Calculated properties

## amorphous In-Ga-Zn oxide (In:Ga:Zn = 3:1:1), O atom (bonded to 2 In and 1 Ga; 3.19 Å from the defect) at an O vacancy holding one H (charge +1; as H on metal; the missing O was bonded to 3 In and 1 Zn; nearest metals In at 2.1 Å, In at 2.2 Å, Zn at 2.6 Å, In at 2.7 Å and Zn at 2.9 Å)
r2SCAN meta-GGA results
remark: not checked against measurements; a learned potential made the glass; without the cell's charged background, about 0.2 eV higher per unit of positive charge; with the core hole its sign may differ
initial-state O 1s binding-energy shift (relative to its element's mean in the defect-free film): -0.07 eV
initial-state O 1s binding-energy shift (relative to the same atom without the defect): -0.04 eV

## amorphous In-Ga-Zn oxide (In:Ga:Zn = 1:1:2), O atom (bonded to 2 In, 1 Ga and 1 Zn; 2.40 Å from the defect) at an O vacancy holding two H (charge +2; as one H on metal and a hydroxyl; the missing O was bonded to 1 In, 1 Ga and 2 Zn; nearest metals Zn at 2.0 Å, Zn at 2.0 Å, In at 2.2 Å, Ga at 2.4 Å and Zn at 3.4 Å)
r2SCAN meta-GGA results
remark: not checked against measurements; a learned potential made the glass; without the cell's charged background, about 0.2 eV higher per unit of positive charge; with the core hole its sign may differ
initial-state O 1s binding-energy shift (relative to its element's mean in the defect-free film): 0.83 eV
initial-state O 1s binding-energy shift (relative to the same atom without the defect): 0.68 eV

## non-crystalline In–Ga–Zn oxide with [In]:[Ga]:[Zn] = 4:1:1, O atom (bonded to 4 In; 3.27 Å from the defect) at interstitial H (charge -1; as H on metal; nearest metals In at 1.8 Å, In at 2.1 Å, Zn at 3.0 Å, In at 3.1 Å and In at 3.4 Å)
r2SCAN meta-GGA results
remark: not checked against measurements; a learned potential made the glass; usually not the lowest form at this charge; without the cell's charged background, about 0.2 eV higher per unit of positive charge; with the core hole its sign may differ
initial-state O 1s binding-energy shift (relative to its element's mean in the defect-free film): -0.26 eV
initial-state O 1s binding-energy shift (relative to the same atom without the defect): 0.00 eV

## amorphous In-Zn oxide (In:Zn = 1:2), O atom (bonded to 1 In and 3 Zn; 2.25 Å from the defect) at interstitial H (charge +1; as a hydroxyl; nearest metals Zn at 2.5 Å, Zn at 2.6 Å, Zn at 2.6 Å, Zn at 2.7 Å and Zn at 2.9 Å)
r2SCAN meta-GGA results
remark: not checked against measurements; a learned potential made the glass; without the cell's charged background, about 0.2 eV higher per unit of positive charge; with the core hole its sign may differ
initial-state O 1s binding-energy shift (relative to its element's mean in the defect-free film): 0.17 eV
initial-state O 1s binding-energy shift (relative to the same atom without the defect): 0.10 eV